Calculated properties

formula & space group & case & theory & remark & result \\
\hline
TiWGe2Si2 & C2 & - & DFT-PBEsol & - & electronic density of states near the Fermi level (within about 0.2 eV) 0.417 states/eV per atom \\
Al3InP2AsSb & Pm & - & DFT-PBEsol & - & electron effective mass m* 0.15 m_0 \\
HfTaN2 & P-6m2 & (11-20) slab, 9.1 Å film & DFT-PBE & - & surface energy σ 2.31 J m⁻² \\
MgCdCl4 & C2/m & Sb_Cd, 1 in 6 & HSE06@PBE & - & calculated widest gap in the density of states around EF 2.536 eV; calculated energy separation between the highest filled and lowest empty states 1.741 eV; total spin moment ms of the cell 1 μB; largest local magnetic moment (spin contribution) 0.338 μB \\
Sn2S3Se & Cm & sheet, 1 layer & r²SCAN+D3(BJ) & - & ΔHf -0.47 eV per atom \\
AuCdSn2 & P-3m1 & Au_Sn^0, 36-atom cell & DFT-PBEsol & - & average outward displacement of the defect's nearest neighbors -0.175 Å; greatest distance moved by any host atom 0.486 Å \\
Y2GeSiO7 & Cm & Si_Ge^0, 55-atom cell, from the pure elements & SevenNet-0 (machine-learned potential) & - & formation energy E_f -3.43 eV \\
RuNiAl3 & I4mm & - & PET-OMat-S (machine-learned potential) & - & arithmetic mean of the Voigt and Reuss shear moduli 89.66 GPa; Young's modulus (Voigt–Reuss–Hill average) 226.2 GPa; c11 248.9 GPa; c12 127.8 GPa; c13 102.5 GPa; c33 258.5 GPa \\
Cu6SbAsSe8 & Amm2 & - & DFT-PBE & - & atomic volume 23.7 Å^3/atom \\
Bi2InSbTe3Se3 & Cm & sheet, 1 layer & DFT (LDA) & - & calculated Eg (direct) 0.883 eV \\
Ti2TaWCo8 & P3m1 & - & DFT-PBE & - & atomic volume 12.3 Å^3/atom \\
Hf2ZrTaO8 & Amm2 & V_O^0 (site 2 of 6), 24-atom cell, from the pure elements & DFT-r2SCAN & doubtful: it includes the strain energy of another functional's geometry & formation energy E_f 4.60 eV \\